With HSE06, we obtain for the Sc(Hf)–v(O) pair in monoclinic HfO₂ (charge 0, spin 1/2, on the O site with 3 Hf at a mean 2.08 Å, about C1 symmetry, nucleus: Hf with 7 O at 2.05 to 2.25 Å, 3.38 Å from the atom with the most spin) an integrated spin magnetization in the atom's Voronoi volume of 0.005 electrons and a Nd↑ − Nd↓ in the atom's PAW sphere of 0.005 electrons.